When L12 VRh3 (r2SCAN-relaxed structure) is calculated with HSE06, the product ρλ of resistivity and mean free path (constant mean free path) is 10.2 ×10⁻¹⁶ Ω m².

When cubic NbIr3 in Pm-3m (r2SCAN-relaxed structure) is calculated with r2SCAN, the product ρλ of resistivity and mean free path (constant mean free path) is 12.6 ×10⁻¹⁶ Ω m².